Q: What does ωB97M-V/SMD//B3LYP-D4 with no outer waters give for the aqueous conversion of [Sb(C4H3O6)(OH)]⁻ (distorted trigonal pyramidal, singlet, ligand bound by 1 alcohol O and 1 carboxyl O, protonated at alcohol O) to [Sb(C4H2O6)(H2O)]⁻ (seesaw, singlet, ligand bound by 2 alcohol O and 1 carboxyl O) (balanced by liquid water; ligand, in any protonation state: L-tartrate) (remark: not checked against measurements)?
A: The change in standard Gibbs free energy at 25 °C is 7.5 kJ mol⁻¹.

Task: estimate the PBEsol ΔSCF on HSE06 geometries result for an O atom (bonded to 2 Si at 1.60 to 1.61 Å with an angle of 150°; 2.4 Å from the defect's centre; 6.4 Å into the amorphous SiO2 from the interface) at an O vacancy (charge 0; 5.9 Å into the amorphous SiO2 from the interface) in a stack of amorphous Al2O3 on amorphous SiO2 (remark: atoms' shifts narrowly missed their lab check; one small model of the interface).
Answer: ΔEB(O 1s) relative to the same atom in the defect-free system -0.25 eV, initial-state component of the O 1s CLS vs. the same atom in the defect-free cell 0.04 eV and contribution of final-state screening to the oxygen 1s XPS shift compared with the same atom without the defect -0.29 eV

Q: What does r²SCAN-D4//ωB97X-D3(BJ) give for the gas-phase ion-pair formation e⁻ + RhCp(CO)(NMe3) → RhCp(NMe3)⁻ + CO⁺ + e⁻ (remark: not checked against measurements; the double hybrid and the other functionals disagree; a ground state's spin is unsure)?
A: The thermodynamic threshold (T = 0 K) is 16.29 eV.

Task: estimate the PBE0-D3(BJ)//ωB97X-D3(BJ) result for gaseous GaMe(OSiH3) (name: methyl(siloxo)gallium) (remark: not checked against measurements).
Answer: vertical ionization potential 7.86 eV, adiabatic ionization energy 6.66 eV, E(neutral) − E(anion) with both at the neutral equilibrium geometry 1.17 eV, adiabatic electron affinity 1.62 eV and anion vertical electron detachment energy (VEDE) 1.96 eV

Task: estimate the DD-RSH-CAM result for a niobium-for-titanium substitution in tetragonal BaTiO3 (space group P4mm, No. 99) (remark: the perfect host is probably unstable at 0 K).
Answer: nearest-neighbor Nb-O distance (charge state +1) 1.86 angstrom, Nb displacement from the ideal lattice site, charge state +1 0.07 angstrom, nearest-neighbor Nb-O distance (charge state 0) 1.87 angstrom and Nb displacement from the ideal lattice site, charge state 0 0.06 angstrom

Q: What does r²SCAN on r²SCAN+rVV10 geometries give for an N atom (bonded to 2 C and Si; accepting an H bond from O) of intact adsorbed SiH3(NiPr2) on monoclinic HfO2(-111) hydroxylated to 2.3 bridged and 2.3 terminal OH groups/nm² (coverage = 0.76/nm2)?
A: The ground-state q_Bader(N) is -1.50 e, the N Bader charge (core-hole state, incl. hole charge) is -1.32 e and the ΔN_Bader of the adsorbate (core-hole state minus ground state, overestimates charge transfer) is 0.20.

Task: estimate the HSE06 on r²SCAN+rVV10 geometries result for (Zn, Mo)-codoped w-GaN with Zn on 6.25% and Mo on 2.08% of cation sites (zero external stress, single Ga44Zn3MoN48 SQS cell, concerted ferroelectric switching via layered hexagonal geometry) (remark: not checked against measurements).
Answer: ferroelectric switching barrier 430.0 meV per formula unit

Task: estimate the B2GP-PLYP-D3(BJ)//ωB97X-D3(BJ) result for the gas-phase ion-pair dissociation e⁻ + CrOCl → CrO⁺ + Cl⁻ + e⁻ (remark: not checked against measurements; spin-contaminated).
Answer: thermodynamic threshold (T = 0 K) 9.15 eV

Q: What does r²SCAN+rVV10//rev-vdW-DF2 give for Ir(MeCp)(chd) adsorbed on Ir(111) precovered with 3.7 NH per nm² (1.61 nm² cell, chd: 1,3-cyclohexadiene) (remark: the same calculation in rev-vdW-DF2 missed its lab check on clean surfaces; the search may have missed a lower arrangement of the layer)?
A: The binding energy to the surface (negative if bound) is -1.18 eV.

Q: What does DD-r²SCAN give for interstitial N in alpha-quartz SiO2 (space group P3221) (net spin 1 μB at charge -2 and 0 μB at charge -3, in a metastable form at charge -3) (remark: one charge is never the lowest (negative U); an unsure charge correction; such values missed their lab check)?
A: The vertical photoionisation energy for electron release from charge state -3 is 4.18 eV and the vertical emission energy for recombination of a valence band hole with the defect in charge state -3 is 6.40 eV.

Task: estimate the HISS result for N on O's site in amorphous In-Ga oxide (In:Ga = 1:1) (at an O site originally bonded to Ga at 1.98 Å, Ga at 2.04 Å, In at 2.16 Å, In at 2.54 Å, Fermi level at the conduction band minimum, against ½N2 and ½O2) (remark: a learned potential made the glass; not checked against measurements, and a related check on crystals missed; a single hole may be bound too weakly; one site in one model).
Answer: E_form, charge state 0 4.81 eV

Q: What does HSE06 (partly with r²SCAN force constants) + T-matrix and Boltzmann transport give for iron at an interstitial site in alpha-Ga2O3 (charge state +2, 4 unpaired electrons, free-carrier scattering neglected, directionally averaged) (remark: the same calculation in r2SCAN missed its lab check on dopants that give free carriers; the defect's scattering is probably a little low; leaves out scattering by the defect's spin or reorientation)?
A: The defect density required to reduce the lattice thermal conductivity by 10% at 300 K is 3.3e+19 per cm³ and the defect density required to reduce the lattice thermal conductivity by 50% at 300 K is 6e+20 per cm³.

Q: What does ωB97M-V//ωB97X-D3(BJ) give for gaseous SiH2FBr (name: bromofluorosilane) (remark: not checked against measurements)?
A: The adiabatic electron affinity is 0.07 eV and the anion vertical electron detachment energy (VEDE) is 2.34 eV.

Task: estimate the r²SCAN-D4/SMD//B3LYP-D4 result for the attack by the O atom of aqueous NH2OH on In2O3 (modeled by the In(OH)2(H2O)-OIn(OH)2(H2O) cluster) with rupture of the In–O bond (microsolvated by 3 additional H2O, etchant at 1 M, associative route (new group binds the metal first), not the lowest identified) (remark: this method missed its lab check; the metal has fewer neighbors than in many solids, so may react far more easily than its film; the metal may hold too few waters; ωB97M-V's barriers on metals are below measured ones; forms with a further bridge, which can be much lower, were left out).
Answer: Gibbs free energy barrier at 25 °C (largest rise from the reactants or any preceding minimum) 48.1 kJ mol⁻¹

Q: What does ωB97M-V//ωB97X-D3(BJ) give for the gas-phase reaction CoCp(CO) + B(OH)(OSiH3)2 → CoH(OB(OSiH3)2)Cp(CO) (second reactant: a molecular model of boron's hydroxyl; surface modeled: silica) (remark: not checked against measurements)?
A: The 298 K activation enthalpy for the singlet channel measured from the separated-reactant asymptote is 94.8 kJ mol⁻¹.

Q: What does RPBE//rev-vdW-DF2 give for Ta(CH2)(CH3)2Cl2* on Al-terminated Al3Ta(110) (remark: the same calculation in rev-vdW-DF2 missed its lab check)?
A: The E_form using solid Ta and CH4, HCl and H2 gases as references is 1.14 eV.

Q: What does ωB97M-V without VV10//ωB97X-D3(BJ) give for gaseous SbMe2(SMe) (name: (methanethiolato)dimethylantimony)?
A: The molecular dipole moment is 1.29 D.

Q: What does r²SCAN-D4//ωB97X-D3(BJ) give for the gas-phase dissociative electron attachment e⁻ + FeCp(OH) → Fe(OH) + Cp⁻ (remark: not checked against measurements; a ground state's spin is unsure)?
A: The thermodynamic threshold (T = 0 K) is 1.91 eV.

Task: estimate the PBE0-D3(BJ)//ωB97X-D3(BJ) result for the gas-phase dissociative ionization e⁻ + SiEtCl3 → SiEtCl2⁺ + Cl + 2 e⁻ (remark: not checked against measurements).
Answer: thermodynamic threshold (T = 0 K) 11.89 eV

Task: estimate the ωB97M-V//r²SCAN+rVV10 result for the reaction Ga(CH3)3(g) → Ga(CH3)2* + CH3* (dissociative adsorption; Ga(CH3)2 goes to the As atom and CH3 to the In atom) at two bonded surface atoms (bare In and bare As) on clean InAs(110) (1.57 nm² cell) (remark: not checked against measurements).
Answer: E_ads before reaction (negative = bound) -1.01 eV and reaction energy relative to the separated reactants -1.24 eV

Q: What does r²SCAN+rVV10 on rescaled r²SCAN geometries give for O migration by the interstitial mechanism in Ni2Si (space group Pnma) (remark: not checked against measurements)?
A: The diffusion barrier in the (001) plane without zero-point correction is 1.34 eV and the energy barrier to diffusion parallel to the (001) plane with zero-point vibrational energy from r2SCAN is 1.34 eV.

Task: estimate the HSE06 result for an aluminum-for-silicon substitution in zircon-type HfSiO4 (total magnetic moment 2 μB for q = +1 and 1 μB for q = 0) (remark: the same atoms are lower as another defect; such energies were too low in their lab check).
Answer: Eem^vert (e⁻ capture, initial q = +1) 6.04 eV and vertical photoionization energy for hole emission from charge state +1 1.20 eV

Q: What does transition-state theory on HSE06-D3(BJ)//r²SCAN+rVV10 give for the reaction SiHCl3(g) + H* → SiHCl2* + HCl(g) (exchange with a surface group; the two bonds swap partners) at a surface Si atom on H-covered Si(110) (1.25 nm² cell) (remark: not checked against measurements)?
A: The log10 of the rate in s⁻¹ per unoccupied site for gas-phase reactant at 1 Torr crossing the barrier at 400 °C is -13.6, the log10 of the rate in s⁻¹ per unoccupied site for gas-phase reactant at 1 Torr crossing the barrier at 600 °C is -10.0, the log10 of the rate in s⁻¹ per unoccupied site for gas-phase reactant at 1 Torr crossing the barrier at 800 °C is -7.6, the log10 of the rate in s⁻¹ per unoccupied site for gas-phase reactant at 1 Torr crossing the barrier at 1000 °C is -6.0, the log10 k_ads→TS (k in s⁻¹) at 400 °C is -5.1 and the log10 k_ads→TS (k in s⁻¹) at 600 °C is -1.1.

Task: estimate the ωB97M-V//ωB97X-D3(BJ) result for the gas-phase ion-pair dissociation e⁻ + NiCl2 → NiCl⁺ + Cl⁻ + e⁻ (remark: not checked against measurements).
Answer: thermodynamic threshold (T = 0 K) 9.37 eV

Q: What does r²SCAN+rVV10 give for one Na atom on suspended single-layer 1H-MoS2 with a vacancy cluster of one Mo plus three nearest-neighbour S atoms, cut from the top face (at the top of the penetration barrier)?
A: The h above the central plane of the sheet is -0.46 angstrom, the QB(Na) is 0.81 e, the m_Hirshfeld(Na) is 0.02 μB, the net spin magnetization is 1 μB, the closest Na–S distance is 2.45 angstrom and the closest Na–Mo distance is 3.05 angstrom.

Task: estimate the CCSD(T)//ωB97X-D3(BJ) result for the gas-phase dissociative ionization e⁻ + P(NMe2)2 → P(NMe2)⁺ + NMe2 + 2 e⁻ (remark: not checked against measurements).
Answer: thermodynamic threshold (T = 0 K) 9.59 eV

Q: What does transition-state theory on ωB97M-V//PBE0-D3(BJ) give for the gas-phase reaction Sb(NEtMe)3 + H2O → Sb(NEtMe)2(OH) + HNEtMe (remark: not checked against measurements; the barrier from the reactants' complex may be much higher)?
A: The decadic logarithm of the rate per molecule (s⁻¹) at T = 200 °C with 100 Pa of the co-reactant is -1.1, the decadic logarithm of the rate per molecule (s⁻¹) at T = 300 °C with 100 Pa of the co-reactant is -0.5 and the decadic logarithm of the rate per molecule (s⁻¹) at T = 400 °C with 100 Pa of the co-reactant is -0.1.

Task: estimate the transition-state theory on rev-vdW-DF2//r²SCAN+rVV10 result for H2 adsorbed on O-terminated TiN(111) with 1 ML O on the sites of the next N layer and H on 1/3 of the O atoms (0.93 nm² of surface per supercell) (remark: not checked against measurements).
Answer: base-10 logarithm of the rate constant for desorption of the intact molecule in s⁻¹ at 150 °C 12.8, base-10 logarithm of the rate constant for desorption of the intact molecule in s⁻¹ at 250 °C 12.8, base-10 logarithm of the rate constant for desorption of the intact molecule in s⁻¹ at 350 °C 12.8 and base-10 logarithm of the rate constant for desorption of the intact molecule in s⁻¹ at 450 °C 12.7

Q: What does PBEsol give for the W solute atom at the (111) surface of Cu (space group Fm-3m, No. 225) (unreconstructed vicinal (557), A-type steps, 12.4 Å terraces, W substituting for a surface-layer Cu atom at the step foot, one per 7.6 Å of step length)?
A: The vertical position with respect to the bulk-terminated step edge (positive upward) is -1.94 angstrom, the lateral offset from the unrelaxed step edge toward the lower terrace is 1.51 angstrom and the nearest W–Cu separation is 2.51 angstrom.

Task: estimate the LAK result for BaPt2 (space group Fd-3m, No. 227) (after r2SCAN structural relaxation).
Answer: ρ₀ × λ, isotropic constant electron mean free path 22.9 ×10⁻¹⁶ Ω m²

Task: estimate the optB88-vdW//rev-vdW-DF2 result for the step in which adsorbed CHCHCHCHCH and adsorbed O react to give adsorbed CHCHCHCHC and adsorbed OH on Co(0001) (remark: the same calculation in rev-vdW-DF2 missed its lab check).
Answer: activation barrier from reactants adsorbed at infinite separation 1.11 eV

Task: estimate the harmonic transition-state theory on optB88-vdW//rev-vdW-DF2 result for the reaction Me-amd* + N2H4* → HMe-amd* + NH2NH* on Ru(10-15) (HMe-amd: N,N'-dimethylacetamidine, Me-amd: N,N'-dimethylacetamidinate) (remark: the same calculation in rev-vdW-DF2 missed its lab check on barriers).
Answer: lg(kf/s⁻¹) at 200 °C, site-normalised, unit coverages 2.8, lg(kf/s⁻¹) at 300 °C, site-normalised, unit coverages 4.2, lg(kf/s⁻¹) at 400 °C, site-normalised, unit coverages 5.3 and lg(k_rev/s⁻¹) at 300 °C, site-normalised, unit coverages 5.7